Computed values

SrSn3 (space group R-3m, No. 166) (after r2SCAN structural relaxation) was studied in r²SCAN + Boltzmann transport with a constant mean free path (remark: not checked against measurements), where its transverse orbital magnetoresistance Δρ/ρ (averaged over three axes, with field times mean free path at 100 T nm) equals 4.6 %, its transverse orbital magnetoresistance Δρ/ρ (averaged over three axes, with field times mean free path at 1000 T nm) equals 78 %, its longitudinal orbital magnetoresistance Δρ/ρ (averaged over three axes, with field times mean free path at 100 T nm) equals 2.3 % and its longitudinal orbital magnetoresistance Δρ/ρ (averaged over three axes, with field times mean free path at 1000 T nm) equals 32 %.
Within LAK on r²SCAN geometries, a Ga atom (neighbours O at 1.82, 1.83 and 1.92 Å; nearest metal Ga at 3.11 Å; 1.88 Å from the defect) with the most spin in its sphere at an O vacancy (charge +1; the missing O was bonded to 2 Ga and 1 Zn; nearest metals Ga at 1.9 Å, Ga at 1.9 Å, Ga at 3.5 Å, Ga at 3.6 Å and Zn at 3.6 Å) in amorphous Ga-Zn mixed oxide with a molar Ga-to-Zn ratio of 1:1 (remark: not checked against measurements; a learned potential made the glass; the structure isn't a minimum in HSE06; the isotropic part lacks core polarization; this form is never the stable one in HSE06) is found to have an isotropic ⁶⁹Ga hyperfine coupling of 1533 MHz, a principal ⁶⁹Ga hyperfine value (smallest in size) of 1468 MHz, a principal ⁶⁹Ga hyperfine value (middle in size) of 1469 MHz and a principal ⁶⁹Ga hyperfine value (largest in size) of 1662 MHz.
V_O in low-density a-InGaZnO4 (5.24 g/cm³) (3 sites averaged, 1 Ga and 2 Zn around the O site, E_F at the conduction band minimum, chemical potential referenced to ½O2) was studied in HSE06 (remark: a learned potential made the glass; not checked against measurements), where its formation energy (charge 0) equals 3.64 eV.
Ru at an interstitial site (Ru_i) in CaF2 (space group Fm-3m, No. 225) was studied in DD-RSH-CAM (remark: a lower state may be missing; this method missed its lab check on levels), where its zero phonon line (hole capture at charge +1) equals 6.92 eV, its relaxation energy (hole capture at charge +1) equals 2.43 eV, its mean phonon energy (hole capture at charge +1) equals 45 meV, its lower bound on the Huang Rhys factor (hole capture at charge +1) equals 53.7, its classical barrier to nonradiative capture (hole capture at charge +1) equals 2.07 eV and its emission peak if radiative (hole capture at charge +1) equals 4.49 eV.
Within HSE06, Au on Al's site in InAl7N8 (space group Cm) (an ordered alloy, on the 4b site with 4 N neighbours at a mean 1.90 Å) is found to have a lowest stable charge of -2 e.
the gas-phase reaction PdCp(allyl) + NH3 → PdCp(NH2) + propene was studied in CCSD(T)//PBE0-D3(BJ) (remark: not checked against measurements; a ground state's spin is unsure), where its reaction enthalpy at 298 K equals 157.3 kJ/mol.
Within RPBE ΔSCF on r²SCAN+rVV10 geometries, an F atom (bonded to Ta; F-Ta 1.87 Å) of intact adsorbed TaF5 on pristine Ru(0001) (adsorption density 0.99 nm⁻²) (remark: not checked against measurements) is found to have a core-level F 1s binding-energy shift (relative to F bonded to Ta in gaseous TaF5, 1.88 Å from its heavy neighbour, after adding the adsorbate-free surface's work function) of -3.14 eV.
A surface Si atom (bonded to 3 O, and to O of the adsorbate; 1.1 Å below the adsorbate-free surface's top heavy atom) beside reacted CF3COOH (split into C2F3O2 (on Si) and H (on O)) on SiO2 (amorphous, dried, strained and exposed Si, free OH: 1.4/nm²) (adsorption density 0.69 nm⁻²) was studied in PBEsol ΔSCF on r²SCAN+rVV10 geometries (remark: its lab check passed, but had no case like this; one small patch, and a learned potential made the glass; the surface is metastable, as it has a lower form; other products may be lower), where its core-level Si 2p3/2 binding energy (from the vacuum level of the adsorbate-free surface, calibrated to one measured line) equals 109.53 eV and its core-level Si 2p3/2 binding-energy shift (relative to the substrate's own line) equals 0.96 eV.
A Cl atom (in Cl3Ti; bonded to Ti, and to Ti of the surface; one of 3 alike) of reacted TiCl4 (split into Cl3Ti (on Si and Ti) and Cl (on Ti)) on bare C54-phase TiSi2(001) (adsorption density 0.64 nm⁻²) was studied in PBEsol ΔSCF on r²SCAN+rVV10 geometries (remark: not checked against measurements; the thin slab distorts; the surface is metastable, as it has a lower form; other products may be lower), where its core-level Cl 2p3/2 binding-energy shift (relative to Cl bonded to Ti in gaseous TiCl4, after adding the adsorbate-free surface's work function) equals -2.89 eV.
Within harmonic transition-state theory on optB88-vdW//rev-vdW-DF2, bond scission in cyclo[CH(SiI2)CHCHCHCH]* giving (Cp)* and SiI2* on the Si-terminated (210) facet of TiSi (cell edges b < c < a) (remark: the same calculation in rev-vdW-DF2 missed its lab check on barriers; a bond is so stretched that an adsorbate may be little more than its pieces; close to its periodic image, so may depend on the cell's size; the saddle is mainly another motion than the bond's breaking; further bonds break past the saddle) is found to have a log10 of the backward rate constant in s⁻¹ (300 °C, per site at unit coverages) of 8.0.
gaseous ZrCl3(OAc) (name: (acetato)trichlorozirconium) was studied in binary-encounter-Bethe (BEB) theory on Hartree-Fock orbitals with an ωB97M-V threshold (remark: not checked against measurements; Hartree-Fock's electronic state may differ from DFT's), where its electron-impact ionization rate coefficient (Maxwellian electrons, kT = 2 eV) equals 2e-16 m³/s, its electron-impact ionization rate coefficient (Maxwellian electrons, kT = 3 eV) equals 2.2e-15 m³/s, its electron-impact ionization rate coefficient (Maxwellian electrons, kT = 5 eV) equals 1.8e-14 m³/s and its electron-impact ionization rate coefficient (Maxwellian electrons, kT = 10 eV) equals 1.1e-13 m³/s.
Within r²SCAN, interstitial H at the RuAl(110)/Si-terminated 3C-SiC(111) interface (1 solute per 1.64 nm², 13:20 surface unit cell match, twist angle 16.1°, SiC strain 0.8% and -1.3%) (remark: not checked against measurements; an idealized interface, with no sites tried inside the SiC; includes a transfer of charge that parted faces wouldn't have) is found to have a free-surface segregation energy from an interstitial site in bulk RuAl (negative if bound) (solute on the SiC fracture surface) of -1.88 eV.